Simulation summary

Task: estimate the ωB97M-V//r²SCAN+rVV10 result for the reaction SiMe2(nOct)(NMe2) → SiMe2(nOct)* + NMe2* (SiMe2(nOct)(NMe2) = (dimethylamino)dimethyl(octyl)silane) on a-HfO2 (6.7 OH/nm²) (cell footprint 2.39 nm²) (remark: not checked against measurements; one patch of a glass that a learned potential made; other bonds change too).
Answer: energy of the adsorbed products relative to the separated reactants -1.22 eV